Formula & Symmetry & Case & Theory & Remark & Result \\
\hline
AlSiP & No. 156 & ε = -4.5% along [0001], all other strain components zero & PET-OMAD-S (machine-learned potential) & - & strain energy 21.49 meV/atom; applied uniaxial stress (σ > 0 for tension) -7.635 GPa \\
Mg$_{2}$SrCs$_{2}$S$_{4}$ & No. 12 & under biaxial strain of +0.8% in the (001) plane & PBEsol+D3(BJ) & - & strain energy 0.851 meV/atom; average in-plane normal stress (+ tensile, − compressive) 0.557 GPa \\
MgSiO$_{3}$ post-perovskite & - & +2.25% [010]/[100] shear strain & r2SCAN & - & strain energy 1.015 meV/atom; shear stress σ$_{s}$ 1.774 GPa \\
FeSi-type RuSi & No. 198 & under biaxial strain of +2.25% in the (001) plane, other dimensions fixed & SevenNet-0 (machine-learned potential) & - & strain energy 16.05 meV/atom; average in-plane normal stress (+ tensile, − compressive) 4.472 GPa \\
CaS & No. 194 & uniaxial strain ε = +1% along [11-20] & BEEF-vdW & - & strain energy 0.580 meV/atom; applied uniaxial stress (σ > 0 for tension) 0.843 GPa \\
BiIn$_{2}$SbS$_{2}$ & No. 8 & uniaxial strain ε = -2% along [010] & vdW-DF3-opt1 & - & strain energy 1.771 meV/atom; applied uniaxial stress (σ > 0 for tension) -1.001 GPa \\
2H-SiC & - & ε = -4.5% along [0001], all other strain components zero & vdW-DF2 & - & strain energy 36.71 meV/atom; applied uniaxial stress (σ > 0 for tension) -24.11 GPa \\
ordered Sn$_{0.125}$Ge$_{0.125}$Si$_{0.75}$ & No. 111 & under biaxial strain of -1.2% in the (001) plane & PBEsol & - & strain energy 2.801 meV/atom; average in-plane normal stress (+ tensile, − compressive) -1.759 GPa \\
Al$_{3}$GaZn$_{2}$O$_{8}$ & No. 166 & under biaxial strain of +2.4% in the (0001) plane & r2SCAN & - & strain energy 14.36 meV/atom; average in-plane normal stress (+ tensile, − compressive) 9.621 GPa \\
Ga2Al2As3Sb & C2 & -2% biaxial strain in the (001) plane & r²SCAN+rVV10 & - & strain energy 8.249 meV/atom; average in-plane normal stress (+ tensile, − compressive) -2.797 GPa \\
GaAgFr$_{2}$F$_{6}$ & No. 225 & under biaxial strain of +1.5% in the (111) plane, other dimensions fixed & PET-MAD-S 1.6 (machine-learned potential) & - & strain energy 2.383 meV/atom; average in-plane normal stress (+ tensile, − compressive) 1.464 GPa \\
cubic ZrN & - & under biaxial strain of -2.4% in the (111) plane & LAK & doubtful & strain energy 19.67 meV/atom \\